According to optB88-vdW, Rh3Mn2Li [P4/mmm, no. 123] has a density of states within about 0.4 eV of the Fermi energy of 0.907 states/eV per atom, a spin polarisation in the vicinity of the Fermi level of 55.75 % and a maximum local spin moment of 3.187 Bohr magnetons. At the r2SCAN+SOC level, the Al_V^{×} defect (site 2 of 2) in AlInV4C2 [P-6m2, no. 187] (32-atom cell, from the pure elements) (remark: doubtful: it includes the strain energy of another functional's geometry) shows a defect formation energy of 1.37 eV. According to PBEsol, ScLuO2 [R-3m, no. 166] has an E_form of -2.96 eV/atom. At the HSE12s level, a (010) slab of Au4PdSc [C2/m, no. 12] (4.3 Å film) shows a calculated bandgap energy of 0.00 eV. At the PBEsol level, a (100) slab of Al4Cu2Ag [I4mm, no. 107] (6.9 Å film) (remark: doubtful: the cell's symmetry or starting geometry may have kept it from a lower structure) shows a density of states within about 0.2 eV of the Fermi energy of 0.387 states/eV per atom. At the r2SCAN level, a (100) slab of CrW2V5 [I4/mmm, no. 139] (10.6 Å film) shows a density of states within about 0.2 eV of the Fermi energy of 1.082 states/eV per atom. At the PET-OMAD-S (machine-learned potential) level, Ga2Nb2Hf [P4/mbm, no. 127] shows a Hill-averaged shear modulus GH of 85.10 GPa, a modulus of elasticity (Hill average) of 212.6 GPa, an elastic tensor component C11 of 256.1 GPa, an elastic tensor component C12 of 84.89 GPa, an elastic tensor component C13 of 92.72 GPa and an elastic tensor component C33 of 219.3 GPa. At the HSE06 level, the As_Se defect in CdMgSSe [Pmc21, no. 26] (1 in 8) shows an a-axis length of 4.148 Å, a length of lattice vector b of 7.302 Å, a c-axis lattice parameter of 6.835 Å, an average distance from the dopant site to its 4 nearest neighbors of 2.657 Å and a relative change in mean atomic volume of 0.360 %. At the r2SCAN level, PtVB [Cmcm, no. 63] shows an a-axis length of 3.118 Å, a length of lattice vector b of 14.71 Å, a c-axis lattice parameter of 2.930 Å, a crystallographic density Dx of 12.70 g/cm³, an average nearest-neighbor distance of 2.079 Å and a shortest interatomic contact of 1.722 Å. At the r2SCAN level, the V_Y^{×} defect in Co2YSi2 [I4/mmm, no. 139] (25-atom cell, from the pure elements) shows a defect formation energy of 4.75 eV. At the r2SCAN level, the (110) surface of Ti5Ru3 [P4/mmm] (4.3 Å film) shows an average nearest-neighbor distance of 2.444 Å, a separation of the film's two opposite outermost atomic planes of 2.123 Å and a shortest interatomic contact of 2.414 Å. According to r2SCAN, PtPdNi2 [Cm] has an a-axis length of 4.659 Å, a length of lattice vector b of 2.690 Å and a c-axis lattice parameter of 8.588 Å. According to r2SCAN+SOC, the Bi_Nb defect (site 2 of 2) in Pt3Nb [P21/m, no. 11] (1 in 8) (remark: doubtful: it includes the strain energy of another functional's geometry) has an energy of substitution of 3.53 eV. According to PBEsol, the Cd_Sc defect (15-fold site) in Sc5Si3 [P63/mcm, no. 193] (1 in 20) has an energy of substitution of 1.39 eV. At the HSE06 level, a two-dimensional crystal of TlMoOI4 [C2, no. 5] (2 layers) (remark: not the ground state) shows a magnetic moment per atom of 0.14 μB/atom. According to r2SCAN+D3(BJ)-ATM, a two-dimensional crystal of Sn4ZrS10 [C2/m, no. 12] (1 layer) has an E_form of -0.76 eV/atom.